DFT-r2SCAN run on P on a Si site at the Si-terminated NiSi2(111)/Ti-terminated TiN(111) coincidence interface, substituting for Si 1.0 Å from the interface plane, one solute atom per 0.88 nm², matched at 7:12 surface cells, rotated by 10.9°, TiN strained by -2.8% and -2.8% (remark: not checked against measurements; an idealized interface, with no sites tried inside the TiN) finished: segregation energy relative to a substitutional site in bulk NiSi2 (negative = favorable segregation) = -0.47 eV